Calculations on YbPd5Al2 in I4/mmm with SevenNet-0 (machine-learned potential) yield an elastic constant C44 of 40.96 GPa, a Poisson's ratio (Hill average) of 0.389, a longitudinal speed of sound in a polycrystal of 4.115 km/s, a transverse speed of sound in a polycrystal of 1.756 km/s and an elastic Debye temperature of 234.6 K. With MACE-MPA-0 (machine-learned potential), we obtain for Ru2Ge in P-62m an elastic constant C44 of 109.3 GPa, a Poisson's ratio (Hill average) of 0.360, a longitudinal speed of sound in a polycrystal of 5.552 km/s, a transverse speed of sound in a polycrystal of 2.594 km/s and an elastic Debye temperature of 355.4 K.